{"formula": "gas-phase reaction Mn(iPr-amd)2 → Mn(iPr-amd) + iPr-amd", "case": "iPr-amd: N,N'-diisopropylacetamidinato", "xc": "PBE0-D3(BJ)", "shortest Mn-N distance to the leaving ligand in the reactant [Å]": 2.100, "longest Mn-N distance to the leaving ligand in the reactant [Å]": 2.104, "total Wiberg-Mayer bond order to the leaving ligand": 0.63, "Bader charge on the leaving ligand in the reactant [e]": -0.70, "electronic dissociation energy to unrelaxed fragments [kJ/mol]": 419}